Calculations on Ti3TaSn2 (P-3m1, no. 164) with r2SCAN+SOC (remark: doubtful: it includes the strain energy of another functional's geometry) yield an E_form of -0.3 eV atom⁻¹. With r2SCANh, we obtain for Rb2CuAgZn2S4 (C2/m, no. 12) (remark: doubtful: it includes the strain energy of another functional's geometry) an E_mix (ref. RbAgZnS2 and RbCuZnS2, both Cmme) of -1.035 meV atom⁻¹. With DFT (r2SCAN), we obtain for a (110)-oriented Nb3W4Mo surface (P4mm, no. 99) (4.5 Å thin film) an E_vac − EF of 4.5 eV. Calculations on a (110)-oriented NiTaO4 surface (I41md, no. 109) (4.6 Å thin film) with DFT-PBEsol yield an ionisation energy of 7.0 eV. Calculations on an isolated sheet of Sn4PtS9Se (Cm, no. 8) (layer count 2) with MACE-MPA-0+D3(BJ) (machine-learned potential) yield a cleavage energy of 0.4 J m-2. Calculations on a neutral vacant Ga site (Va_Ga) (11-fold site) in Pt6Ga8Si (R-3, no. 148) (cell size N_atoms = 30) with hybrid DFT (HSE06) yield an electronic density of states near the Fermi level (within about 0.4 eV) of 0.191 states/eV per atom. With hybrid DFT (HSE06), we obtain for a (101) film of Mg3AuAg2 (about 9 Å thick ({310} on the underlying cubic axes), with Li for the outermost Ag) a calculated energy gap of 0.0 eV. With hybrid DFT (HSE06), we obtain for a neutral Te vacancy (next to 1 Mn and 2 Ti) in a sheet of Ti2MnTe6 (27-atom cell, from the pure elements) (remark: doubtful: it includes the strain energy of another functional's geometry) a formation energy E_f of 1.2 eV.